formula & space group & system & functional & result \\
\hline
Ca3Pb2Ga2SiO12 & I41/acd & - & r2SCAN & largest principal value of the r2SCAN BTE lattice thermal conductivity tensor at 300 K 4.20 W/m·K \\
Ga2MgTe4 & #82 & - & r2SCAN & largest principal value of the r2SCAN BTE lattice thermal conductivity tensor at 300 K 5.55 W/m·K \\
Al2BeS4 & #121 & - & r2SCAN & largest principal value of the r2SCAN BTE lattice thermal conductivity tensor at 300 K 28.43 W/m·K \\
AlSiCN & #29 & temperature: 300 & r2SCAN & largest principal value of the r2SCAN BTE lattice thermal conductivity tensor at 300 K 250.04 W/m·K; isotropic average of the lattice thermal conductivity tensor at 300 K without isotopic disorder (phonon Boltzmann equation, r2SCAN meta-GGA) 244.88 W/m·K; 4-phonon to total scattering rate ratio for heat-carrying modes (phonon BTE, r2SCAN, 300 K) 1.4 %; r2SCAN BTE mean free path Λ_50 at 50% thermal conductivity accumulation at 300 K 469.6 nm; lattice thermal conductivity κ_a at 300 K from r2SCAN BTE calculations 250.04 W/m·K; BTE-calculated b-direction phonon thermal conductivity κ_ph at 300 K in r2SCAN 234.12 W/m·K \\
Sc2CdS4 thiospinel & - & - & r2SCAN & largest principal value of the r2SCAN BTE lattice thermal conductivity tensor at 300 K 6.74 W/m·K; r2SCAN isotope effect P = (κ_pure − κ_nat)/κ_nat on the lattice thermal conductivity at 300 K 0.77 % \\
In2Mg2Te5 & #5 & temperature: 300 & r²SCAN+rVV10 & largest principal value of the r2SCAN BTE lattice thermal conductivity tensor at 300 K 3.31 W/m·K; isotropic average of the lattice thermal conductivity tensor at 300 K without isotopic disorder (phonon Boltzmann equation, r2SCAN meta-GGA) 2.64 W/m·K; 4-phonon to total scattering rate ratio for heat-carrying modes (phonon BTE, r2SCAN, 300 K) 10.2 %; r2SCAN BTE mean free path Λ_50 at 50% thermal conductivity accumulation at 300 K 67.1 nm; lattice thermal conductivity κ_a at 300 K from r2SCAN BTE calculations 3.15 W/m·K; BTE-calculated b-direction phonon thermal conductivity κ_ph at 300 K in r2SCAN 2.31 W/m·K \\
Ag2ZnSiS4 & Pc & - & r2SCAN & largest principal value of the r2SCAN BTE lattice thermal conductivity tensor at 300 K 0.65 W/m·K \\
ThOTe & #129 & - & r²SCAN+rVV10 & largest principal value of the r2SCAN BTE lattice thermal conductivity tensor at 300 K 6.79 W/m·K \\
BZT (Ta2ZnBa3O9) & - & - & r2SCAN & largest principal value of the r2SCAN BTE lattice thermal conductivity tensor at 300 K 5.03 W/m·K \\
InZnSbTe & #160 & - & r²SCAN+rVV10 & largest principal value of the r2SCAN BTE lattice thermal conductivity tensor at 300 K 7.76 W/m·K \\
ordered Cd0.2Zn0.8S & #82 & temperature: 300 & r2SCAN & largest principal value of the r2SCAN BTE lattice thermal conductivity tensor at 300 K 14.48 W/m·K; isotropic average of the lattice thermal conductivity tensor at 300 K without isotopic disorder (phonon Boltzmann equation, r2SCAN meta-GGA) 14.77 W/m·K; 4-phonon to total scattering rate ratio for heat-carrying modes (phonon BTE, r2SCAN, 300 K) 15.3 %; r2SCAN BTE mean free path Λ_50 at 50% thermal conductivity accumulation at 300 K 273.0 nm; lattice thermal conductivity κ_a at 300 K from r2SCAN BTE calculations 14.48 W/m·K; BTE-calculated b-direction phonon thermal conductivity κ_ph at 300 K in r2SCAN 14.48 W/m·K \\
MgLi2SiS4 & #31 & - & r²SCAN+rVV10 & largest principal value of the r2SCAN BTE lattice thermal conductivity tensor at 300 K 11.74 W/m·K \\
CaSiTeO6 & #149 & - & r2SCAN & largest principal value of the r2SCAN BTE lattice thermal conductivity tensor at 300 K 17.38 W/m·K; r2SCAN isotope effect P = (κ_pure − κ_nat)/κ_nat on the lattice thermal conductivity at 300 K 2.31 % \\
ordered Mg0.8Zn0.2Se & #36 & temperature: 300 & r2SCAN & largest principal value of the r2SCAN BTE lattice thermal conductivity tensor at 300 K 13.99 W/m·K; isotropic average of the lattice thermal conductivity tensor at 300 K without isotopic disorder (phonon Boltzmann equation, r2SCAN meta-GGA) 12.71 W/m·K; four-phonon contribution to the total scattering rate of heat-carrying phonons at 300 K (r2SCAN) 14.3 %; r2SCAN BTE mean free path Λ_50 at 50% thermal conductivity accumulation at 300 K 123.5 nm; lattice thermal conductivity κ_a at 300 K from r2SCAN BTE calculations 10.34 W/m·K; BTE-calculated b-direction phonon thermal conductivity κ_ph at 300 K in r2SCAN 11.85 W/m·K \\
ordered Ga0.25Al1.75O3 & #148 & - & r2SCAN & largest principal value of the r2SCAN BTE lattice thermal conductivity tensor at 300 K 20.54 W/m·K \\
In2ZnGeN4 & #7 & temperature: 300 & r2SCAN & largest principal value of the r2SCAN BTE lattice thermal conductivity tensor at 300 K 40.03 W/m·K; isotropic average of the lattice thermal conductivity tensor at 300 K without isotopic disorder (phonon Boltzmann equation, r2SCAN meta-GGA) 37.93 W/m·K; 4-phonon to total scattering rate ratio for heat-carrying modes (phonon BTE, r2SCAN, 300 K) 4.1 %; r2SCAN BTE mean free path Λ_50 at 50% thermal conductivity accumulation at 300 K 305.7 nm; lattice thermal conductivity κ_a at 300 K from r2SCAN BTE calculations 36.81 W/m·K; BTE-calculated b-direction phonon thermal conductivity κ_ph at 300 K in r2SCAN 32.75 W/m·K \\
Ra2Si & Pnma & - & r2SCAN & largest principal value of the r2SCAN BTE lattice thermal conductivity tensor at 300 K 0.85 W/m·K \\
AlGa2AsSe3 & #1 & temperature: 300 & r2SCAN & largest principal value of the r2SCAN BTE lattice thermal conductivity tensor at 300 K 10.69 W/m·K; isotropic average of the lattice thermal conductivity tensor at 300 K without isotopic disorder (phonon Boltzmann equation, r2SCAN meta-GGA) 9.95 W/m·K; 4-phonon to total scattering rate ratio for heat-carrying modes (phonon BTE, r2SCAN, 300 K) 5.4 %; r2SCAN BTE mean free path Λ_50 at 50% thermal conductivity accumulation at 300 K 110.8 nm; lattice thermal conductivity κ_a at 300 K from r2SCAN BTE calculations 9.35 W/m·K; BTE-calculated b-direction phonon thermal conductivity κ_ph at 300 K in r2SCAN 9.22 W/m·K \\
TiSi2O6 & #15 & - & r2SCAN & largest principal value of the r2SCAN BTE lattice thermal conductivity tensor at 300 K 13.87 W/m·K \\
CdCuAgSiTe4 & #82 & - & r2SCAN & largest principal value of the r2SCAN BTE lattice thermal conductivity tensor at 300 K 2.02 W/m·K \\
GePo2O6 & #14 & - & r2SCAN & largest principal value of the r2SCAN BTE lattice thermal conductivity tensor at 300 K 7.33 W/m·K \\
TaTlSe3 & #62 & - & r²SCAN+rVV10 & largest principal value of the r2SCAN BTE lattice thermal conductivity tensor at 300 K 1.74 W/m·K \\
Sr2Ba2As2O & #139 & - & r²SCAN+rVV10 & largest principal value of the r2SCAN BTE lattice thermal conductivity tensor at 300 K 1.96 W/m·K \\
Pb2CaO3 & #62 & - & r2SCAN & largest principal value of the r2SCAN BTE lattice thermal conductivity tensor at 300 K 7.18 W/m·K \\